ωB97M(2) with measured sublimation enthalpies gives the reaction RuOF4(g) + 3 H2(g) → Ru(s) + H2O(g) + 4 HF(g) (remark: the same calculation in ωB97M-V missed its lab check) a reaction enthalpy at 298 K of -5.70 eV.
ωB97M(2) with measured sublimation enthalpies gives the reaction MoCp(CO)2(NO)(g) + 5/2 CH3OH(g) → Mo(s) + CpH(g) + 9/2 HCHO(g) + NO(g) (remark: the same calculation in ωB97M-V missed its lab check) a reaction enthalpy at 298 K of 5.12 eV.
CCSD(T) with measured sublimation enthalpies predicts that the reaction 1/2 [RhCl(PF3)2]2(g) + 1/2 SiH4(g) → Rh(s) + 2 PF3(g) + 1/2 SiCl2(g) + H2(g) has a reaction enthalpy at 298 K of 0.91 eV.